Dy2O2S [P-3m1], holes by hybrid DFT (HSE06) => S (600 K, doping 1e+18 cm⁻³) 688 μV/K, S (600 K, doping 1e+19 cm⁻³) 489 μV/K, S (600 K, doping 1e+20 cm⁻³) 292 μV/K, S (600 K, doping 1e+21 cm⁻³) 106 μV/K
FeTaO4 [Pbcn] by r²SCAN+U (remark: without LO-TO splitting) => top zone-centre optical mode 873 1/cm